First-principles data

Crystal & Symmetry & Case & Theory & Remark & Result & lab value \\
\hline
MgZr & P4/nmm & face: (0 0 1) & r²SCAN & - & average surface energy γ$_{avg}$ of the Wulff particle 1.11 J/m^2; dominant facet family's share of the equilibrium crystal shape (ECS) area 31 %; flatness of the equilibrium crystal shape 1.46; elongation of the Wulff shape 1; sphericity of the equilibrium crystal shape 0.91; nanoparticle formation energy (size 5 nm) 0.215 eV atom⁻¹ & - \\
Sn$_2$CuS$_4$ & P4$_3$32 & - & r2SCAN+rVV10 & - & average surface energy γ$_{avg}$ of the Wulff particle 0.24 J/m^2; dominant facet family's share of the equilibrium crystal shape (ECS) area 100 %; flatness of the equilibrium crystal shape 1; elongation of the Wulff shape 1; nanoparticle formation energy (size 5 nm) -0.408 eV atom⁻¹ & - \\
Sn$_2$Te$_2$Se & C2/m & - & r2SCAN+rVV10 & - & average surface energy γ$_{avg}$ of the Wulff particle 0.32 J/m^2; dominant facet family's share of the equilibrium crystal shape (ECS) area 28 %; flatness of the equilibrium crystal shape 1.17; elongation of the Wulff shape 1.21; sphericity of the equilibrium crystal shape 0.91; nanoparticle formation energy (size 5 nm) -0.200 eV atom⁻¹ & - \\
Hf$_2$Sc$_3$KN$_6$ & P$\bar{3}$m1 & face: (0 1 4) & r²SCAN & - & average surface energy γ$_{avg}$ of the Wulff particle 1.13 J/m^2; dominant facet family's share of the equilibrium crystal shape (ECS) area 69 %; flatness of the equilibrium crystal shape 1.7; elongation of the Wulff shape 1; sphericity of the equilibrium crystal shape 0.81; nanoparticle formation energy (size 5 nm) -1.764 eV atom⁻¹ & - \\
In & P-6m2 & - & r2SCAN+rVV10 & with most of the surface rearranged & average surface energy γ$_{avg}$ of the Wulff particle 0.52 J/m^2; flatness of the equilibrium crystal shape 1.02; elongation of the Wulff shape 1; sphericity of the equilibrium crystal shape 0.98; nanoparticle formation energy (size 5 nm) 0.123 eV atom⁻¹ & In (I4/mmm): mean surface energy = 0.63 J/m² (generally measured just below melting point) \\
TiZrO$_4$ & P2/c & - & r²SCAN & - & average surface energy γ$_{avg}$ of the Wulff particle 1.05 J/m^2; dominant facet family's share of the equilibrium crystal shape (ECS) area 38 %; flatness of the equilibrium crystal shape 1.49; elongation of the Wulff shape 1.34; sphericity of the equilibrium crystal shape 0.86; nanoparticle formation energy (size 5 nm) -3.433 eV atom⁻¹ & - \\
Zn$_3$PtYSr$_2$K & P3m1 & - & r²SCAN & - & average surface energy γ$_{avg}$ of the Wulff particle 0.37 J/m^2; dominant facet family's share of the equilibrium crystal shape (ECS) area 62 %; flatness of the equilibrium crystal shape 3.28; elongation of the Wulff shape 1; sphericity of the equilibrium crystal shape 0.73; nanoparticle formation energy (size 5 nm) -0.344 eV atom⁻¹ & - \\
Os$_6$Y$_2$Ba$_2$NaSi$_6$ & I4/mmm & - & r²SCAN & - & average surface energy γ$_{avg}$ of the Wulff particle 0.57 J/m^2; dominant facet family's share of the equilibrium crystal shape (ECS) area 76 %; flatness of the equilibrium crystal shape 6.35; elongation of the Wulff shape 1; sphericity of the equilibrium crystal shape 0.56; nanoparticle formation energy (size 5 nm) -0.466 eV atom⁻¹ & - \\